[r²SCAN+rVV10] initially bare Al(100), after adsorbing 25.1 F per nm², 1.27 nm² cell (remark: a rebuilt layer, which a real surface needn't reach; from a provisional projection): mean F-Al ICOHP for added F bonded to 2 Al = -4.95 eV, avg. F-Al bond order from ICOBI, added F on 2 Al = 0.37
[r²SCAN+rVV10] hydroxylated α-Al2O3(0001), with 15.3 bridging OH per nm², after replacing 0.7 OH per nm² by F, 1.37 nm² cell (remark: from a provisional projection): mean F-Al ICOHP for added F bonded to 2 Al = -4.87 eV, avg. F-Al bond order from ICOBI, added F on 2 Al = 0.34